compound; symmetry; case; functional; remark; result
fcc Co; -; point defect Mg_Co; RPBE; this method missed its lab check; "ΔE^f (hydrostatic, ΔV/V_0 = -1.5%) 98 meV; ΔE^f (hydrostatic, ΔV/V_0 = +1.5%) -99 meV; change in defect formation energy at -2% biaxial strain in the (111) plane 189 meV; change in defect formation energy at +2% biaxial strain in the (111) plane -192 meV; ΔE^f (σ ∥ [100], ε = -1%) 16 meV; ΔE^f (σ ∥ [100], ε = +1%) -19 meV"
Au adatom defect in free-standing monolayer WTe2 (2H phase); -; -; rev-vdW-DF2; not checked against measurements; binding energy of the free neutral atom to the sheet (positive if bound) 1.20 eV
beta-Si3N4; P63/m; vacancy of N, charge +3, on the N site with 3 Si at 1.73 Å, atom: Si with 3 N at 1.66 Å, 2.4 Å from the defect; r2SCAN; -; "QTAIM atomic charge of Si in the ground state 2.96 e; change in Si Bader charge relative to the perfect crystal -0.12 e"
reaction TiBr4(g) + 7/3 [AlI3]2(g) + 7/2 H2(g) → TiAl(s) + 1/6 AlBr3(g) + 7/2 AlBrI2(g) + 7 HI(g); -; -; optB88-vdW//rev-vdW-DF2; this method missed its lab check, putting depositions too far uphill; "reaction energy (electronic) 9.30 eV; free energy change of the reaction at 200 °C, 1 bar of each gas 5.96 eV; free energy change of the reaction at 300 °C, 1 bar of each gas 5.33 eV; free energy change of the reaction at 400 °C, 1 bar of each gas 4.73 eV"
bare Ru(10-10); -; reaction MoO2Cl2 → MoOCl2* + O*, 0.92 nm² cell, gas at 10 Pa; transition-state theory on rev-vdW-DF2//r²SCAN+rVV10; "this method missed its lab check on sticking probabilities; a higher saddle may lie on the way; its electronic state is in doubt; r2SCAN+rVV10's magnetism here may be an artefact; with estimated vibrations"; common logarithm of the forward reaction rate coefficient (per second, from the adsorbed state) at 250 °C 6.4
corundum-type Ga2O3; -; point defect Ti_Ga, defect charge +1, conc. 1E20 cm-3, w/o free-carrier scattering, directional avg.; r²SCAN + T-matrix and Boltzmann transport; "this method missed its lab check on dopants that give free carriers; the defect's scattering is probably a little low"; lattice thermal conductivity at 300 K with defect scattering from force-constant changes only 15.9 W/m-K
polar orthorhombic (Pca21) Hf0.5Zr0.5O2 with Y on 6.25% of the cation sites and Ta on 6.25% of the cation sites; -; (001) film at +2% biaxial strain, one quasi-random Hf14Zr14Y2Ta2O64 cell; r²SCAN+rVV10; -; "ECN of Ta 6.2; average bond length of Ta 2.043 Å; ECN of O 3.3; average bond length of O 2.146 Å"
ordered Hf0.5Zr0.5O2; Pc, #7; Al_Zr–Al_Zr pair, -2 charge state, polar o-phase, Hf and Zr ordered on alternate (001) planes; r2SCAN; -; "Q_O (Bader, single atom at r = 1.0 Å from the defect centre) -1.46 e; Q_O (Bader, single atom at r = 1.7 Å from the defect centre) -1.39 e; Q_O (Bader, single atom at r = 2.3 Å from the defect centre) -1.43 e; Q_O (Bader, single atom at r = 2.4 Å from the defect centre) -1.38 e; Q_Hf (Bader, single atom at r = 2.7 Å from the defect centre) 2.65 e; Q_O (Bader, single atom at r = 2.7 Å from the defect centre) -1.38 e"
Σ11 (113)[1-10] symmetric tilt grain boundary in bcc W; -; -; r²SCAN + Landauer transport; this method missed its lab check; "AR 1.34 fΩ m²; mean electron reflection probability 53.5 %; areal Landauer conductance 0.3984 ×10¹⁵ S/m²"
the reaction SiI2N(CH3)2* → SiIN(CH3)2* + I* on Si-terminated Mo3Si(110); -; -; rev-vdW-DF2; "this method missed its lab check; the saddle has no imaginary mode on a rigid slab"; activation barrier relative to the adsorbed reactant 0.14 eV
gas-phase reaction MoOF4 + Si(OH)(NH2)3 → MoO(OSi(NH2)3)F3 + HF; -; "second reactant: a molecular model of a silanol on nitride; surface modeled: silicon nitride"; ωB97M-V//ωB97X-D3(BJ); not checked against measurements; ΔH‡(298 K) relative to separated reactants on the singlet surface -4.4 kJ mol⁻¹
amorphous Ta2O5 with 4.7 OH per nm²; -; "reaction [C4H12NSi]* + Ru(tmm)(CO)3 → [C4H12NSi]Ru(tmm)(CO)2* + CO (Ru(tmm)(CO)3 = tricarbonyl(trimethylenemethane)ruthenium) at a full inhibitor layer of bis(dimethylamino)dimethylsilane (bound by SiMe2(NMe2)2 + H* → SiC4H12N* + C2H7N; 3.1 per nm²), less one molecule per cell,, 1.27 nm² cell"; optB88-vdW//r²SCAN+rVV10; "not checked against measurements; one patch of a glass that a learned potential made; the slab has a lower form"; "reaction energy from the separated reactants to the adsorbed products 0.64 eV; reaction energy between isolated reactants and isolated products 0.65 eV"
polar orthorhombic (Pca21) HfO2; -; (011) film, biaxial strain ε = -2%, uniform switching, tetragonal pathway; r2SCAN; not checked against measurements; "ferroelectric switching barrier 75.8 meV per formula unit; ferroelectric polarization P_s along c, half of the total reversal 2P_s 56.6 μC/cm2"
C; Fd-3m, #227; under (111)[-1-12] shear, all other stress components relaxed; PBEsol; -; "τ_true at shear strain γ = 21% 110.3 GPa; τ_true at shear strain γ = 24.5% 125.6 GPa; τ_true at shear strain γ = 28% 134.0 GPa"
polar orthorhombic (Pca21) Hf0.5Zr0.5O2 with Lu on 3.12% of the cation sites and Ta on 3.12% of the cation sites; -; stress-free, one quasi-random Hf15Zr15LuTaO64 cell, uniform polarization reversal through the tetragonal structure; HSE06 on r²SCAN+rVV10 geometries; not checked against measurements; ferroelectric switching barrier 56.3 meV per formula unit
unmodified copper (111); -; ordered monolayer of the thiol C11H24S (R-SH → RS* + ½ H2, R = undecyl), grafting density 4.55 molecules/nm², 1 per simulation cell; BEEF-vdW on rev-vdW-DF2 geometries; "not checked against measurements; without the metal adatoms that real thiolates bind"; average reaction energy per adsorbate (uncoated surface and gas as reference, negative = favourable) -1.42 eV
amorphous In-Ga oxide (In:Ga = 3:1); -; "O atom (bonded to 4 In; 3.37 Å from the defect) at interstitial H (charge -1; as a hydroxyl; nearest metals Ga at 2.5 Å, Ga at 2.5 Å, In at 2.5 Å, In at 2.6 Å and In at 2.7 Å)"; LAK on r²SCAN geometries; "such values missed their lab check; a learned potential made the glass; metals trap two of the electrons, and in HSE06 such forms are almost never as stable as charge +1"; ¹⁷O quadrupole coupling constant (C_Q) -1.62 MHz
transition state of the gas-phase abstraction Cu(iPr-amd) + H → Cu(CH3CH(CH3)NC(CH3)NC(CH3)CH3) + H2; -; "doublet path; iPr-amd: N,N'-diisopropylacetamidinate"; ωB97X-D3(BJ); -; "breaking carbon–hydrogen bond distance 1.57 Å; Mayer bond index of the breaking C···H bond 0.30; forming H–H bond length 1.09 Å; Mayer bond index of the incipient H–H bond 0.30"
InGaZnO4; P2/m; interstitial Ga, Ga and Zn ordered in rows, charge +2, spin 1/2, about Cs symmetry, nucleus: Zn with 5 O at 1.93 to 2.14 Å, 4.81 Å from the atom with the most spin, mean of 2 alike; DD-PBE0 on HSE06 geometries; "this charge is never the stable one; the sign means little, as η is near 1"; ⁶⁷Zn quadrupolar coupling constant C_Q 17.8 MHz
gas-phase ion-pair formation e⁻ + Sn(vinyl)4 → Sn(vinyl)3⁺ + C2H3⁻ + e⁻; -; -; ωB97M-V//ωB97X-D3(BJ); not checked against measurements; thermochemical threshold at 0 K 8.75 eV
gaseous V(OH); -; name: hydroxovanadium; ωB97M-V//ωB97X-D3(BJ); -; "contribution of vanadium 4s atomic orbitals to the molecular orbital holding the excess electron in the relaxed anion 77 %; excess-electron orbital weight outside the occupied free-atom shells (relaxed anion) 18 %; root-mean-square radius of the excess electron's orbital at the optimized anion geometry 2.7 Å"
self-trapped holes (a peroxide at charge +2) in amorphous In-Ga-Zn oxide (In:Ga:Zn = 1:3:2); -; on atoms within a few Å of an O site at the top of the valence band, originally bonded to Ga at 1.91 Å, Zn at 1.94 Å, In at 2.02 Å, Fermi level at the conduction band minimum, against the perfect film; HISS; "a learned potential made the glass; not checked against measurements, and a related check on crystals missed; one site in one model"; E_form, charge state +2 5.72 eV
isolated neutral Mo–Sn atom pair; -; lowest electronic state found, relative to the separated-atom limit; scalar-relativistic MP2; not checked against measurements; "interatomic potential energy U(r) at r = 1.6 Å 20.19 eV; interatomic potential energy U(r) at r = 1.8 Å 7.819 eV; interatomic potential energy U(r) at r = 2 Å 2.085 eV; interatomic potential energy U(r) at r = 2.2 Å 0.246 eV; interatomic potential energy U(r) at r = 2.4 Å -0.802 eV"
Sr_Al substitutional defect at the 180° DW on (11-20) in wz-AlN; -; armchair IDB, q = -1, 1 defect per 107 Å² of wall, rigid planar wall motion; PBEsol on r²SCAN+rVV10 geometries; "not checked against measurements; uncorrected for its images' field, which can attract the wall"; "domain-wall step barrier through the defect, easier direction 1.763 eV; domain-wall step barrier through the defect, harder direction 1.763 eV; maximum cumulative energy rise as the domain wall passes the defect, easier direction 2.143 eV; overall barrier to wall passage through the defect, higher-barrier direction 2.143 eV"